Calculated properties

Formula; Symmetry; Method; Volume [Å³ per atom]
Sn3AsO4F3; R3; r²SCAN; 18